Computed values

Cd$_{0.625}$Pd$_{0.375}$Se in P6$_3$mc, configurationally random alloy by r²SCAN+rVV10 (remark: The cell didn't keep the structure that is given, since its atoms moved up to 1.2 Å from their sites, the atoms of one kind of site moved 0.47 Å together and it was strained by 12%, so its values are those of a distorted form) → volume per atom 24.2 Å3/atom
In$_2$GeS$_4$ in Pnma, V$_{\mathrm{S}}$ defect, Wyckoff position 4c at (0.38, 0.25, 0.47), growth conditions giving the defect its lowest formation energy by r²SCAN with HSE06 band edges (remark: further charges may be stable) → formation energy in the +2 charge state with the Fermi level at the valence band maximum 0.14 eV, formation energy in the 0 charge state with the Fermi level at the valence band maximum 1.81 eV